Computed values

When HfZr2TiN4 [I-4m2] is calculated with SevenNet-l3i5 (machine-learned potential), the elastic constant C44 is 100.8 GPa, the isotropic Poisson ratio (VRH) is 0.287, the speed of sound (longitudinal, polycrystalline) is 7.170 km s⁻¹, the transverse sound velocity v_t of the polycrystalline aggregate is 3.916 km s⁻¹ and the Debye temperature from elastic wave velocities is 575.5 K.